Calculations on a neutral O vacancy in Ag6SiO4(SO4) (I41/amd) (site 16h at 0 0.07 0.42, O-rich) with DFT (r2SCAN) yield a formation energy without structural relaxation of 2.97 eV and a net magnetic moment change Δμ of 0.0 Bohr magnetons.